First-principles data

- BaZnSi (P63/mmc), (11-20) surface, 8.6 Å film: r²SCAN+D3(BJ)-ATM surface energy 0.90 J/m²
- PtPd<sub>5</sub> (P-6m2), (11-20) slab, 6.8 Å film: EAM (force field) surface energy 1.92 J/m²
- hexagonal C2InSiZr4 (P-6m2, No. 187), (11-20) surface, 5.0 Å thin film: HSE06 (remark: doubtful: it includes the strain energy of another functional's geometry) surface energy 2.12 J/m²
- CoSi (P2<sub>1</sub>/c), (010) slab, 8.7 Å film: WC (remark: doubtful: it includes the strain energy of another functional's geometry) surface energy 2.41 J/m²
- SrLa<sub>5</sub>In<sub>4</sub> (P4/mmm), (110) slab, 11.0 Å film: optPBE-vdW (remark: doubtful: it includes the strain energy of another functional's geometry) surface energy 0.75 J/m²
- PtCu<sub>2</sub> (I4<sub>1</sub>/amd), (001) slab, 16.7 Å film: MEAM (force field) surface energy 2.01 J/m²
- Ni7Al (I4/mmm), (100) surface, 5.2 Å film: r2SCAN surface energy 2.52 J/m²
- Ba<sub>2</sub>Cu<sub>2</sub>BiS<sub>5</sub> (C2/m), (010) slab, 6.0 Å film: optB88-vdW (remark: doubtful: it includes the strain energy of another functional's geometry) surface energy 0.77 J/m²
- Ca3Al2Ge4 (C2/m), (110) surface, 11.5 Å film: PBEsol surface energy 0.88 J/m²
- Y3PS2 (P-3m1), (11-20) surface, 7.8 Å film: MS-PBEl (remark: doubtful: it includes the strain energy of another functional's geometry) surface energy 1.17 J/m²
- Ag2CdSiSSe3 (Cm), (010) surface, 4.1 Å film: r²SCAN+D3(BJ)-ATM surface energy 0.48 J/m²
- Sc<sub>4</sub>AsSe<sub>4</sub> (I4/m), (110) slab, 6.0 Å film: r²SCAN+rVV10 (remark: doubtful: it includes the strain energy of another functional's geometry) surface energy 1.14 J/m²
- Ti<sub>2</sub>Al (P-62m), (10-10) slab, 4.3 Å film: PBEsol surface energy 1.85 J/m²
- Ti<sub>3</sub>Mo<sub>3</sub>Ge<sub>2</sub>Si (P-62m), (10-10) slab, 12.0 Å film: optPBE-vdW (remark: doubtful: it includes the strain energy of another functional's geometry) surface energy 2.09 J/m²
- Ta5Mo (C2/m), (100) surface, 4.9 Å film: PET-OMat-S (machine-learned potential) surface energy 2.55 J/m²
- AuAsTe<sub>4</sub> (C2/m), (010) slab, 6.3 Å film: BLYP (remark: doubtful: it includes the strain energy of another functional's geometry) surface energy 0.11 J/m²
- Ag<sub>2</sub>Cu<sub>3</sub>In (Cm), (010) slab, 4.6 Å film: PBEsol surface energy 1.25 J/m²
- perovskite LuGaO<sub>3</sub>, (100) slab, 8.3 Å film: PBEsol surface energy 1.43 J/m²
- NaPdTl<sub>2</sub>F<sub>6</sub> (I4/mmm), (100) slab, 8.9 Å film: r2SCAN surface energy 0.36 J/m²
- MgHgTe<sub>2</sub> (Pmn2<sub>1</sub>), (100) slab, 4.6 Å film: PBEsol surface energy 0.23 J/m²
- Y<sub>2</sub>SSe<sub>2</sub> (Immm), (010) slab, 8.4 Å film: HSE06 surface energy 0.44 J/m²
- Sr<sub>4</sub>Ag (I4/m), (001) slab, 8.1 Å film: r²SCAN+D3(BJ) surface energy 0.56 J/m²
- MgTl2SiSe4 (I-42m), (100) surface, 11.9 Å film: HSE06 surface energy 0.14 J/m²
- Ag<sub>2</sub>GeSiS<sub>4</sub> (Pmn2<sub>1</sub>), (010) slab, 12.8 Å film: r2SCAN surface energy 0.24 J/m²